We ran optB86b-vdW on PtSb<sub>2</sub> [No. 225] and found that its minimum optical phonon frequency ω<sub>min</sub> at the Γ point (imaginary modes negative) is 109.2 cm-1.

When HfMn2Pt9 [P-3m1] is calculated with PET-OMat-S (machine-learned potential), the Voigt–Reuss–Hill shear modulus is 74.94 GPa, the VRH Young's modulus is 200.5 GPa, the single-crystal elastic constant C11 is 321.2 GPa, the single-crystal elastic constant C12 is 155.8 GPa, the single-crystal elastic constant C13 is 140.5 GPa and the single-crystal elastic constant C33 is 337.7 GPa.

When ScRhPtIn [I-4m2] is calculated with r2SCAN+SOC, the volume is 16.8 A^3/atom.

When MgScInZn [No. 47] is calculated with AM05, the ΔH<sub>f</sub> is -0.30 eV atom⁻¹.

We ran MACE-MPA-0 (machine-learned potential) on Hf<sub>3</sub>NbC<sub>2</sub>N<sub>2</sub> [No. 25] and found that its volume is 11.8 A^3/atom.

We ran r2SCAN on Te [No. 154] and found that its computed band gap E<sub>g</sub> is 0.99 eV. When Te (hexagonal, P3121) is measured, the band gap is 0.34 eV.

We ran PBEsol on MgCN<sub>2</sub> [No. 166] and found that its energy per atom referenced to the P63/mmc structure is -0.83 meV atom⁻¹.

We ran HSE06 on BeCdSn<sub>2</sub>As<sub>4</sub> [No. 82] and found that its computed direct band gap is 0.797 eV and its direction-averaged hole mass m<sub>h</sub> (harmonic mean) is 0.125 mₑ.

When Ru<sub>3</sub>CuAl<sub>4</sub> [No. 123] is calculated with PBEsol (remark: without LO-TO splitting), the maximum zone-center phonon frequency (no LO-TO splitting) is 360 cm-1.

When Au<sub>3</sub>Ag<sub>2</sub>In [No. 187] is calculated with rev-vdW-DF2, the computed band gap E<sub>g</sub> is 0.00 eV.

When Zr2GaC [P63/mmc] is calculated with PET-OMat-S (machine-learned potential), the bulk modulus K is 109 GPa.

When Mo<sub>2</sub>N [No. 166] (at 8 GPa) is calculated with r2SCAN (remark: without LO-TO splitting), the maximum zone-center phonon frequency (no LO-TO splitting) is 651 cm-1.